DFT results

Mg2Al2S3Te2 (space group P-3m1), -0.8% biaxial strain in the (0001) plane by r2SCAN+D3(BJ) -> lowest zone-center optical phonon frequency (negative if imaginary) 32.11 cm-1